DFT results

tetragonal NdAuIn3 (I4mm, #107); mBEEF (remark: doubtful: it includes the strain energy of another functional's geometry); formation energy -0.6 eV per atom
rhombohedral KScSSe (R3m, #160); GGA-PBEsol; formation energy -1.7 eV per atom
cubic CrAg3S4 (P-43m, #215); MACE-MPA-0 (machine-learned potential); formation energy -0.2 eV per atom
trigonal WMoCo8Al2 (P3m1, #156); GGA-PBEsol; formation energy -0.1 eV per atom
Sn2PtS6, sheet; DFT-LDA (remark: doubtful: it includes the strain energy of another functional's geometry); formation energy -0.5 eV per atom
tetragonal Fe2CrCSn (P4/mmm, #123); GGA-PBEsol; formation energy 0.0 eV per atom
orthorhombic MgAs2 (Cmce, #64); SevenNet-l3i5 (machine-learned potential); formation energy -0.3 eV per atom
tetragonal AgAlTe2 (I-42d, #122); GGA-PBEsol; formation energy -0.3 eV per atom
trigonal Zr2O (P-3m1, #164); GGA-PBEsol; formation energy -1.9 eV per atom
hexagonal Ag2Sn3 (P6_3/mmc, #194); GGA-PBEsol; formation energy 0.0 eV per atom
monoclinic AgAsSe (P2_1/m, #11); SevenNet-0 (machine-learned potential) (remark: doubtful: it relaxed to a cell whose proportions differ from the given one's by over 8%); formation energy 0.0 eV per atom
trigonal Cu2SnBi (P3m1, #156); GGA-PBEsol; formation energy 0.0 eV per atom
monoclinic Co2Hf3Ge4 (C2/m, #12); GGA-PBEsol; formation energy -0.6 eV per atom
rhombohedral Sr4RhAg3 (R-3m, #166); PET-OMat-S (machine-learned potential); formation energy -0.2 eV per atom
Ti4VN4 (I4/m); RPA@r²SCAN; formation energy -1.6 eV per atom
trigonal Ta3TiC2Pb2 (P3m1, #156); GGA-PBEsol; formation energy -0.4 eV per atom
K2SI3Br3 (Fmm2); GGA-PBEsol; formation energy -0.9 eV per atom
InPt5Pd2 (I4/mmm); LDA+SOC; formation energy -0.2 eV per atom
tetragonal Pt2Ni2CuRu3 (I4mm, #107); DFT-LDA (remark: doubtful: it includes the strain energy of another functional's geometry); formation energy 0.1 eV per atom
orthorhombic Cu2ZnGeTe4 (Aem2, #39); HSE (remark: doubtful: it includes the strain energy of another functional's geometry); formation energy -0.3 eV per atom
orthorhombic Sc2AsSe (Pmmn, #59); HSE; formation energy -1.7 eV per atom
tetragonal AgCu2PSe4 (P-42m, #111); MACE-MPA-0 (machine-learned potential); formation energy 0.0 eV per atom
orthorhombic CoPtCuAl3 (Cmmm, #65); GGA-PBEsol; formation energy -0.6 eV per atom
Ba2PtCuSb2 (P-6m2); TPSS (remark: doubtful: it includes the strain energy of another functional's geometry); formation energy -0.8 eV per atom